DFT results

Within WC, Bi2PtNiLa2 (space group #115) (remark: doubtful: it includes the strain energy of another functional's geometry) is found to have a LaNiBi–LaPtBi mixing energy (F-43m endmembers as reference) of 11.01 meV per atom.
La4NiPt3Bi4 (space group P-43m) was studied in revTPSS (remark: doubtful: it includes the strain energy of another functional's geometry), where its LaNiBi–LaPtBi mixing energy (F-43m endmembers as reference) equals 7.977 meV per atom.